Computed values

Compound & Space group & System & Theory & Remark & Result \\
\hline
gas-phase dissociative attachment (e + Hf(OH)3 → OH⁻ + Hf(OH)2) & - & - & r2SCAN-D4//ωB97X-D3(BJ) & not checked against measurements & thermochemical reaction threshold ΔE(0 K) 4.25 eV \\
adsorbate-free monoclinic WO3(001) surface & - & ordered monolayer of the amine C10H6F17N (R-NH2 → RNH2*, R = 1H,1H,2H,2H-perfluorodecyl), 1.84 molecules/nm², 1 per cell & optB88-vdW on rev-vdW-DF2 geometries & not checked against measurements & SAM formation energy per molecule vs the unfunctionalized surface and gas-phase precursor (negative if exothermic) -2.80 eV \\
TiN(111), with a full layer of F in the places of the next N & - & surface Ti atom (bonded to 6 N; 3.6 Å below the surface's top heavy atom; one of 12 alike) & r2SCAN ΔSCF on r2SCAN+rVV10 geometries & its lab check passed, but had no case like this; an idealized termination; its calibration, in a metal, may not carry over & Ti 2p3/2 core-level binding energy (CLBE, Fermi-level reference, aligned to one measured peak) 454.68 eV \\
organosilica glass (SiCOH) with Si:CH3 = 3:1 (model composition Si30C10O55H30) & - & reaction Si-O + H2O → Si-OH + H-O of one molecule with one Si-O bond, at the TS for cleavage of one typical Si–O bond (length 1.62 Å, Si–O–Si angle 132°, Si center bound to 4 O, departing O to 2 Si) & r2SCAN+rVV10 & the glass is a bond-switching model & imaginary normal-mode frequency with the remainder of the glass matrix immobilized 245 cm^-1; internuclear distance r between the attacked silicon and the leaving oxygen 1.86 Å; Si···O separation of the attacked centre and the guest molecule's O 1.82 Å; distance between the O of the molecule and the transferred H 1.47 Å; distance between the leaving O and the transferred H 1.05 Å \\
gaseous Mo(O)MeCl⁻ & - & doublet, anion of: chloro(methyl)oxomolybdenum & ωB97X-D3(BJ) & - & Hirshfeld spin population of the methyl group 0.04; Hirshfeld spin on Cl 0.04 \\
polar dissociation of an isolated TiH2F molecule by electron impact to isomerized TiH2⁺ and F⁻ & - & - & B2GP-PLYP-D3(BJ)//ωB97X-D3(BJ) & not checked against measurements & thermochemical reaction threshold ΔE(0 K) 9.78 eV \\
single Al adatom on θ-TaN(0001), with a full layer of NH in the places of the next N & - & - & rev-vdW-DF2 & an idealized termination & closest N separation at the energetically most favourable adsorption site 1.91 Å; vertical distance above the outermost atom of the clean surface, at the minimum-energy site 0.13 Å; Bader charge at the most stable site 1.58 e; abs(μ_spin) on the adatom (Hirshfeld, lowest site) 0.50 μ_B \\
I atom elimination from CFCl2I upon gas-phase electron capture to leave the CFCl2⁻ anion & - & - & ωB97M-V//ωB97X-D3(BJ) & not checked against measurements & thermochemical reaction threshold ΔE(0 K) -0.25 eV \\
bond-breaking step that turns adsorbed CH3N(CH2)CH3 into adsorbed CH3N(CH2)CH2 plus hydrogen adatom on Al/Sc-terminated Al3Sc(111) & - & - & RPBE//rev-vdW-DF2 & - & activation barrier relative to the adsorbed reactant 1.41 eV \\
monoclinic YAl3N4 & Cm & La_Y, ordered compound, μi set to the pure elements & r2SCAN with HSE06 band edges & not checked against measurements & formation energy with the Fermi level at midgap 1.81 eV; ground-state defect charge for EF − EV = Eg/2 0.00 e \\
beta-Si3N4 & P63/m & vacancy on N's site, 2c (on the threefold axis) N site, charge +1, no free-carrier scattering, 1e20 defects/cm³ & r2SCAN + T-matrix and Boltzmann transport & this method missed its lab check on dopants that give free carriers; the defect's scattering is probably a little low; this method makes the pure crystal's conductivity far too high; a lower structure may have been missed; this charge state may not be the stable one & defect contribution to the mean phonon scattering rate at 2 THz 0.88 ns⁻¹; defect contribution to the mean phonon scattering rate at 3 THz 7.5 ns⁻¹; defect contribution to the mean phonon scattering rate at 4 THz 72 ns⁻¹; defect contribution to the mean phonon scattering rate at 6 THz 130 ns⁻¹; defect contribution to the mean phonon scattering rate at 8 THz 110 ns⁻¹; defect contribution to the mean phonon scattering rate at 12 THz 110 ns⁻¹ \\
hexagonal Ru & P63/mmc & - & r²SCAN & not checked against measurements & area-normalized bulk ballistic conductance G_bal/A along [1-100] at 300 K 1.41 ×10¹⁵ S/m² \\